{"compound": "amorphous SiO2 with 4.1 Si-CH3 groups/nm²", "system": "reaction HfCl4 → HfCl3* + Cl* (opening one of the surface's Si-O bonds), 1.45 nm² cell", "method": "rev-vdW-DF2//r2SCAN+rVV10", "remark": "not checked against measurements; may include the release of crowding strain; one patch of a glass that a learned potential made; the slab may have a lower form", "ΔE_r for forming the adsorbed products from the non-interacting reactants [eV]": -1.31}
{"compound": "SiHCl(a) → SiH(a) + Cl(a) on the Si-terminated (10-12) face of TaSi2", "method": "rev-vdW-DF2", "remark": "not checked against measurements", "ΔE of reaction with adsorbates at infinite separation [eV]": -0.40}
{"compound": "amorphous Ta2O5 surface with an OH density of 4.7 nm⁻²", "system": "reaction Hf(NO3)4 → Hf(NO3)3* + NO3* (with one of the surface's OH pulled off it and onto the Hf), 1.27 nm² cell", "method": "ωB97M-V//r2SCAN+rVV10", "remark": "not checked against measurements; one patch of a glass that a learned potential made; the slab has a lower form", "ΔE_r for forming the adsorbed products from the non-interacting reactants [eV]": -1.96}
{"compound": "MoCl5* + BH2* → MoCl4* + BH2Cl* on Mo(110)", "method": "optB88-vdW//rev-vdW-DF2", "remark": "this method puts whole depositions too far uphill", "ΔE of reaction with adsorbates at infinite separation [eV]": -0.50}
{"compound": "elementary step SiI2CH2CHCH2* → SiICH2CHCH2* + I* on the Si-terminated (011) surface of MnP-type RhSi (axes b < a < c)", "method": "rev-vdW-DF2", "remark": "not checked against measurements", "ΔE of reaction with adsorbates at infinite separation [eV]": -0.40}
{"compound": "surface reaction CH3C(O)CHC(O)CHO(ads) + O(ads) → CH3C(O)CHC(O)CO(ads) + OH(ads) on Cu(111)", "method": "r2SCAN+rVV10//rev-vdW-DF2", "remark": "not checked against measurements", "ΔE of reaction with adsorbates at infinite separation [eV]": 0.04}
{"compound": "CH2-bridged OSG (SiCOH) with CH2 at 25% of the bridging sites (modeled as Si32C16O48H32)", "system": "reaction Si-C + HF → Si-F + H-C of one molecule with one Si-C bond, at one 1.86 Å bond picked as typical, with the attacked Si bonded to 2 O and 2 C, and the leaving C to 2 H and 2 Si at angles of 107°, 110° and 115° to the bond", "method": "r2SCAN on r2SCAN+rVV10 geometries", "remark": "the same calculation in r2SCAN+rVV10 missed its lab check on reaction energies; the glass is a bond-switching model", "energy of reaction from the separated gas molecule and glass, negative when energetically favored [eV]": -0.48}
{"compound": "bare Ru(0001)", "system": "reaction [CH3S]* + HfCl4 → Cl* + [CH3S]HfCl3 at a full inhibitor layer of methanethiol (bound by MeSH → CH3S* + ½ H2; 6.3 per nm²), 1.57 nm² cell", "method": "r2SCAN+rVV10", "remark": "not checked against measurements; the separated products may be too high", "reaction energy including product desorption, relative to the separated reactants [eV]": 1.03}